{"compound": "w-AlN:Sc with Sc at 25% of cation sites, located in every other (0001) cation plane", "system": "stress-free, Al36Sc12N48 cell", "method": "DFT-LDA", "static relative permittivity εr normal to c at constant strain": 9.52, "static dielectric constant along c at fixed strain": 11.57}
{"compound": "rutile (titanium dioxide)", "system": "Vac_Ti, charge 0, spin 1, about C1 symmetry", "method": "DD-PBE0 on HSE06 geometries", "remark": "the state is in doubt", "N↑ − N↓ summed over all O atoms [electrons]": 1.99, "N↑ − N↓ summed over all Ti atoms [electrons]": 0.01}
{"compound": "amorphous indium zinc oxide with an atomic In:Zn ratio of 1:1", "system": "O atom (neighbours Zn at 1.96 Å (which has 4 O), Zn at 2.02 Å (4 O), In at 2.26 Å (5 O), In at 2.27 Å (6 O); 2.52 Å from the defect) at an O vacancy (charge +2; the missing O was bonded to 2 In and 1 Zn; nearest metals In at 2.1 Å, Zn at 2.2 Å, In at 2.3 Å, Zn at 2.9 Å and In at 2.9 Å), 1 eV broadening, energy scale calibrated to ZnO's measured peak", "method": "LAK with a full core hole on r2SCAN geometries", "remark": "not checked against measurements; a learned potential made the glass", "σ_peak (O K-edge absorption, 1st of 3 peaks) [Mb]": 1.04, "O K-edge XAS intensity at the top of peak 2 of 3 (as a cross section) [Mb]": 0.87, "oxygen K-edge X-ray absorption cross section at peak 3 of 3 [Mb]": 0.39}
{"compound": "loss of one I atom from adsorbed SiHI3 to the surface, forming SiHI2* and I*, on Si-terminated TiSi2 (C54) (111)", "method": "rev-vdW-DF2", "remark": "this method missed its lab check", "ETS − EIS, with the adsorbed reactant as initial state [eV]": 0.22, "transition-state energy referenced to the vapor-phase reactant [eV]": -0.45}
{"compound": "HBr* + O* → OH* + Br* on Mo(111)", "method": "rev-vdW-DF2", "remark": "this method missed its lab check", "activation barrier with respect to the separately adsorbed reactants [eV]": 0.02}
{"compound": "cuprostibite (dicopper antimonide)", "method": "r2SCAN meta-GGA", "remark": "not checked against measurements", "SF, summed over both spins [Å⁻²]": 26.2, "⟨vF⟩ [×10⁵ m/s]": 10.2, "Fermi-level DOS per atom [states/(eV atom)]": 0.270}
{"compound": "Al(acac)Cl2 adsorbed on Al/Ni-terminated NiAl(110)", "system": "acac: acetylacetonate", "method": "rev-vdW-DF2", "remark": "this method missed its lab check on binding energies", "harmonic free energy of adsorption at 10 Pa and 200 °C [eV]": 0.33, "harmonic free energy of adsorption at 10 Pa and 300 °C [eV]": 0.61, "harmonic free energy of adsorption at 10 Pa and 400 °C [eV]": 0.89}
{"compound": "[Sn(C6H4O2)(H2O)2] (solvent: water)", "system": "distorted seesaw, singlet, ligand bound by 2 phenolic O; ligand, in any protonation state: catecholate", "method": "B3LYP-D4/C-PCM with no outer waters", "highest normal-mode frequency (harmonic) [cm^-1]": 3827}
{"compound": "CoCp2 adsorbed on bare monoclinic HfO2(-111)", "system": "coverage 0.76 per nm², intact", "method": "r2SCAN+rVV10", "remark": "not checked against measurements", "E_ads (negative for stable adsorption) [eV]": -1.12}
{"compound": "boron nitride", "space_group": "F-43m, cubic", "system": "(110) antiphase boundary, after sliding sideways from the ideal structure, under 2% tensile biaxial strain in the plane, repeated every 30 Å", "method": "r2SCAN meta-GGA", "remark": "not checked against measurements", "theoretical band gap reduction [eV]": 1.249, "ΔE_VBM (E_VBM minus that of the perfect crystal) [eV]": 1.186, "E_CBM − E_CBM(perfect crystal) [eV]": -0.063}
{"compound": "Mo-site Ni in free-standing 2H-MoSe2 single layer", "method": "HSE06 hybrid DFT", "remark": "the defect holds the carrier little better than the perfect sheet does; such values missed their lab check", "(−1/−2) defect level above the top of the valence band [eV]": 2.07, "(−1/−2) defect level below the bottom of the conduction band [eV]": -0.09, "CTL (-1/-2) w.r.t. vacuum [eV]": -3.65}
{"compound": "clean Si(001)-2×1", "system": "reaction Al (second layer) + Si (top layer) → Al (top layer) + Si (second layer) (direct exchange between the top two layers; the two bonded atoms swap places directly, with no adatom or vacancy to help), 2.36 nm² cell", "method": "r2SCAN+rVV10", "ΔE_ZPE of activation [eV]": -0.05, "zero-point energy correction to the reaction energy [eV]": 0.01}
{"compound": "the aqueous equilibrium [TaF2(OH)4]⁻ ⇌ [TaOF2(OH)3]²⁻ + H⁺", "method": "DLPNO-CCSD(T)/CBS//B3LYP-D4 plus ωB97M-V/SMD solvation with no outer waters and a literature proton hydration energy", "remark": "the same calculation in ωB97M-V/SMD missed its lab check; the method's mean absolute error on like measurements is 4.4 log units", "pKa (25 °C)": 9.4}
{"compound": "diamond cubic silicon", "system": "(H_i–Ga_Si) defect complex, charge 0, atom: Si with 3 Si at 2.34 to 2.35 Å and 1 Ga at 2.35 Å, 2.4 Å from the defect", "method": "HSE06 ΔSCF on r2SCAN geometries", "remark": "such values missed their lab check; one k-point can split like atoms by about 0.3 eV; the frozen core may make Si's shifts 10 to 20% too large", "Si 2p core-level shift (CLS) referenced to the ideal bulk crystal [eV]": -0.34}
{"compound": "a shorted capacitor of tetragonal (P4mm) PbTiO3 (001) between SrO-ended SrRuO3(001) electrodes", "system": "25 cation planes thick, ending in TiO2, cubic perovskite SrRuO3 strained to fit the film, abrupt single-domain model", "method": "r2SCAN+rVV10", "remark": "not checked against measurements", "εzz at the film center (relative to bulk at the same in-plane lattice) [%]": -3.2, "mean out-of-plane polar cation–anion off-centring in the bulk material [Å]": 0.41}
{"compound": "gas-phase reaction MoCl2(NH2)3 → MoCl(NH2)3 + Cl", "method": "a collision-limit estimate on PBE0-D3(BJ)", "remark": "not checked against measurements; a ground state's spin is unsure", "upper-bound log10 k(p→∞) at 200 °C, with k in s⁻¹": -18.0, "upper-bound log10 k(p→∞) at 300 °C, with k in s⁻¹": -11.7, "upper-bound log10 k(p→∞) at 400 °C, with k in s⁻¹": -7.3}
{"compound": "F-decorated O vacancy near the interface of amorphous HfO2 on amorphous InGaZnO4", "system": "6.3 Å into the amorphous InGaZnO4 from interface 1", "method": "HSE06 hybrid DFT", "remark": "one site in one model; shallow levels aren't counted", "stable charge q between the valence and conduction band edges of a-InGaZnO4 [e]": 1}
{"compound": "a-InGaZnO4 cooled at a rate of 270 × 10¹² K/s", "system": "Ga atom (bonded to 5 O; to 4 O without the defect; 3.68 Å from the defect) at interstitial H (charge -1; as H on metal; nearest metals Zn at 1.7 Å, In at 1.8 Å, Zn at 2.9 Å, Ga at 3.2 Å and In at 3.4 Å)", "method": "r2SCAN meta-GGA", "remark": "such values missed their lab check; a learned potential made the glass; usually not the lowest form at this charge; includes a lasting rearrangement of the glass", "⁷¹Ga C_Q [MHz]": 16.1, "ηQ": 0.72}
{"compound": "flat, uncovered (100) face of IrAl in the CsCl structure, ending in a layer of Ir atoms", "system": "primitive surface cell", "method": "r2SCAN meta-GGA", "remark": "not checked against measurements", "fraction of electrons reflected into a different band": 0.00}
{"compound": "Ga3Rh", "space_group": "Cmcm, orthorhombic", "system": "r2SCAN structure, axes a < c < b", "method": "r2SCAN meta-GGA", "ballistic conductance per unit area across the (001) plane [×10¹⁵ S/m²]": 0.502, "ballistic conductance per unit area across the (100) plane [×10¹⁵ S/m²]": 0.373, "ballistic conductance per unit area across the (010) plane [×10¹⁵ S/m²]": 0.498, "ballistic conductance per unit area across the (110) plane [×10¹⁵ S/m²]": 0.411, "ballistic conductance per unit area across the (101) plane [×10¹⁵ S/m²]": 0.405, "ballistic conductance per unit area across the (011) plane [×10¹⁵ S/m²]": 0.483}
{"compound": "wz-CoO(0001) with 5.7 bridging OH nm⁻², as a model of the native oxide on cobalt", "system": "reaction Ru(dmbd)(CO)3 → C9H9O3Ru* + H* (by C-H scission; Ru(dmbd)(CO)3 = tricarbonyl(2,3-dimethylbutadiene)ruthenium), 1.40 nm² cell", "method": "r2SCAN+rVV10", "remark": "this method missed its lab check on barriers; a lower path may exist", "activation barrier from the adsorbed state [eV]": 1.04, "ΔE‡ relative to the separated reactants [eV]": 0.26}
{"compound": "reaction O2* → 2 O* on Ru/Si-terminated CsCl-type RuSi(110)", "method": "r2SCAN+rVV10//rev-vdW-DF2", "remark": "not checked against measurements", "ΔEr (each adsorbed species calculated separately) [eV]": -4.03}
{"compound": "HZO", "space_group": "Pc, monoclinic", "system": "Fe_Hf, polar orthorhombic phase, Hf and Zr in alternate (001) planes, charge +2, spin 2, about C1 symmetry, nucleus: Zr with 7 O at 2.01 to 2.35 Å, 3.28 Å from the atom with the most spin", "method": "PBEsol on HSE06 geometries", "remark": "a lower, rearranged state exists; the ground state is unsure", "net spin within the atom's Voronoi cell [electrons]": 0.008}
{"compound": "gas-phase dissociative electron attachment e⁻ + InMe(O2CH) → In(O2CH) + CH3⁻", "method": "PBE0-D3(BJ)//ωB97X-D3(BJ)", "remark": "not checked against measurements", "thermodynamic threshold (T = 0 K) [eV]": 0.81}
{"compound": "face-centered cubic gold", "system": "Ag_Au", "method": "RPBE", "remark": "the same calculation in PBEsol missed its lab check", "defect relaxation volume [Å^3]": 0.0, "formation energy sensitivity to equibiaxial tensile strain in the (111) plane, ∂E_form/∂ε [meV/%]": 0, "slope of defect formation energy vs. axial tensile strain, uniaxial stress in the [100] direction [meV/%]": 0}
{"compound": "a free-standing (10-10) film of 6 cation layers cut from wurtzite (P63mc) ZnO", "system": "at -2% biaxial strain, bare", "method": "r2SCAN+rVV10", "remark": "the same calculation in HSE06 missed its lab check; the k-mesh can miss a band edge", "ionization energy (IE) from the bulk VBM to the mean vacuum level of the two faces [eV]": 6.26}
{"compound": "NiCl2 on Ni-terminated delta-Ni2Si(100) (axes b < a < c)", "method": "rev-vdW-DF2", "ΔZPE_ads [eV]": 0.02, "q_ads (Bader) [e]": -0.78, "ΔΦ upon adsorption (1 adsorbate per 1.05 nm²) [eV]": 0.38, "wavenumber of the stiffest harmonic adsorbate mode [cm^-1]": 271}
{"compound": "adsorbate-free NiO(100)", "system": "reaction Ni* + WCl6(g) → [1 W in Ni's place, with 4 Cl adsorbed]* + NiCl2(g) at a top Ni atom (originally bonded to 5 O), 1.38 nm² cell", "method": "ωB97M-V//r2SCAN+rVV10", "remark": "not checked against measurements; another spin state is close in energy", "reaction energy of the conversion [eV]": -2.61}
{"compound": "two-atom system of uncharged Mn and Lu in free space", "system": "lowest electronic state found, relative to the separate atoms", "method": "scalar-relativistic MP2", "remark": "not checked against measurements; far from CCSD(T), as second order isn't enough", "V(r = 1.2 Å) [eV]": 37.46, "V(r = 1.3 Å) [eV]": 20.18, "V(r = 1.4 Å) [eV]": 10.18, "V(r = 1.5 Å) [eV]": 5.317}
{"compound": "a-In–Ga–Zn–O with cation ratio In:Ga:Zn = 10:1:1", "system": "O atom (bonded to 4 In; 2.72 Å from the defect) at an O vacancy (charge 0; the missing O was bonded to 4 In; nearest metals In at 1.9 Å, In at 2.1 Å, In at 2.3 Å, In at 2.3 Å and In at 3.4 Å)", "method": "HSE06 on r2SCAN geometries", "remark": "such values missed their lab check; a learned potential made the glass", "¹⁷O quadrupolar coupling constant C_Q [MHz]": -2.20}
{"compound": "two-atom system of uncharged O and Ga in free space", "system": "lowest electronic state found", "method": "scalar-relativistic r2SCAN", "HOMO energy at 1.5 Å [eV]": -7.07}
{"compound": "Zr5SiSb3", "space_group": "P63/mcm, hexagonal", "system": "r2SCAN structure", "method": "HSE06 + Boltzmann transport with a constant mean free path", "remark": "not checked against measurements", "Δρ⊥/ρ0 (orbital, averaged over three axes, Bλ = 100 T·nm) [%]": 4.8, "Δρ⊥/ρ0 (orbital, averaged over three axes, Bλ = 1000 T·nm) [%]": 93, "orbital Δρ∥/ρ0 averaged over three axes at Bℓ = 100 T·nm [%]": 2.6, "orbital Δρ∥/ρ0 averaged over three axes at Bℓ = 1000 T·nm [%]": 38}